First-principles data

gaseous P(NH2)(NHtBu)2, name: aminobis(tert-butylamino)phosphine by ωB97X-D3(BJ) => Hirshfeld charge q(P) 0.21 e, total Hirshfeld charge of the coordinated NH2 group -0.08 e, Hirshfeld charge on each tert-butylamido ligand -0.06 e